DFT results

formula & space group & case & theory & remark & result \\
\hline
Si & Fd-3m & Pd substituting for Si at the 90° Shockley partial, Burgers vector 1/6⟨112⟩, line along ⟨110⟩, glide plane (111), core structure: glide set, with the double-period reconstruction, one defect per 15.4 Å of line & HSE06 on r2SCAN geometries & the same calculation in r2SCAN missed its lab check & binding energy to the dislocation (positive = attractive) at a Fermi level 0.09 eV above the VBM 1.05 eV; binding energy to the dislocation (positive = attractive) at a Fermi level 0.97 eV above the VBM 1.40 eV \\
InP & F-43m & Mg_In substitutional defect at a 90° Shockley partial with P core, Burgers vector 1/6⟨112⟩, line along ⟨110⟩, glide plane (111), core structure: glide set, with the double-period reconstruction, one defect per 16.7 Å of line & r2SCAN & this method missed its lab check in Si; includes the potential of a charged line, which depends on the cell & defect–dislocation binding energy for q = -1, positive for attraction 0.57 eV \\
GaAs & F-43m & Sn on Ga's site at the Ga core of the perfect 60° dislocation, Burgers vector 1/2⟨110⟩, line along ⟨110⟩, glide plane (111), core structure: glide set, with a 5/7 ring and a single period, one defect per 16.0 Å of line & HSE06 on r2SCAN geometries & the same calculation in r2SCAN missed its lab check in Si; includes the potential of a charged line, which depends on the cell & binding energy to the dislocation (positive = attractive) at a Fermi level 0.17 eV above the VBM 0.11 eV; binding energy to the dislocation (positive = attractive) at a Fermi level 1.08 eV above the VBM 1.14 eV \\
GaP & F-43m & Mg_Ga at the Ga core of the 30° Shockley partial dislocation, Burgers vector 1/6⟨112⟩, line along ⟨110⟩, glide plane (111), core structure: glide set, with its core atoms paired along the line, one defect per 15.4 Å of line & HSE06 on r2SCAN geometries & the same calculation in r2SCAN missed its lab check in Si; includes the potential of a charged line, which depends on the cell & defect–dislocation binding energy for q = -1, positive for attraction 0.23 eV \\